Computed values

With DFT-PBEsol, we obtain for Se substituting for P (SeP) in Hf2NiP [P-1] (1/8 substitution) a substitution energy of 0.89 eV.
Calculations on Li substituting for Cd (LiCd) in stannite copper cadmium germanium selenide [I-42m] (1/4 substitution) with DFT-PBEsol yield a substitution energy of -0.86 eV.
Calculations on I substituting for Se (ISe) in MgAgSe2O6 [C2/m] (1/6 substitution) with DFT-PBEsol yield a substitution energy of 1.45 eV.
Calculations on In substituting for Hf (15-fold site) in Hf5Si3 [P63/mcm] (1 in 20) with rev-vdW-DF2 (remark: doubtful: it includes the strain energy of another functional's geometry) yield a substitution energy of 2.17 eV.
Calculations on As substituting for P (AsP) in Zr5P2S4 [R-3m] (1/6 substitution) with PET-OMat-S (machine-learned potential) (remark: doubtful: it includes the strain energy of another functional's geometry) yield a substitution energy of 0.77 eV.
Calculations on Ta substituting for In (TaIn) in CsCl-type PdIn (1/16 substitution) with SevenNet-l3i5 (machine-learned potential) yield a substitution energy of 1.02 eV.
With DFT-HSE06, we obtain for Br substituting for I (BrI) (1-fold site) in AgTl2I3 [R-3] (1/18 substitution) a substitution energy of -0.24 eV.
Calculations on In substituting for Ga (InGa) (site 2 of 3) in Ga5AlSb6 [Pmm2] (1/10 substitution) with rVV10 (remark: doubtful: it includes the strain energy of another functional's geometry) yield a substitution energy of 0.18 eV.
With DFT-r2SCAN, we obtain for Se substituting for S (next to 1 Ag, 1 Ga and 2 Zn) in AgZnGaS3 [Cm] (1 in 18) a substitution energy of 0.32 eV.
With PET-OMat-S (machine-learned potential), we obtain for vanadium substituting for Ti in Ti3Pd [Pm-3n] (1/24 substitution) a substitution energy of 0.29 eV.
With DFT-PBEsol, we obtain for Fe substituting for Rh in Hf3Rh2In3 [P-62m] (1 in 6) (remark: doubtful) a substitution energy of 1.13 eV.
With vdW-DF3-opt1, we obtain for Zn substituting for Ga (ZnGa) in ScIrGa [Pnma] (1/8 substitution) (remark: doubtful: it includes the strain energy of another functional's geometry) a substitution energy of 0.63 eV.
With DFT-HSE06, we obtain for Pb substituting for Ge (PbGe) in orthorhombic perovskite zinc metagermanate (1/8 substitution) a substitution energy of 3.68 eV.
Calculations on Bi substituting for Te in MgTe [R-3m] (1 in 14) with r2SCAN+D4 (remark: doubtful: it includes the strain energy of another functional's geometry) yield a substitution energy of 2.55 eV.
With MACE-MPA-0 (machine-learned potential), we obtain for Bi substituting for P (BiP) in silver tetrathiophosphate [Pmn21] (1/4 substitution) a substitution energy of 1.30 eV.
Calculations on P substituting for N (PN) (site 1 of 6) in YSc3In2N6 [P3m1] (1/24 substitution) with DFT (LDA) (remark: doubtful: it includes the strain energy of another functional's geometry) yield a substitution energy of 3.10 eV.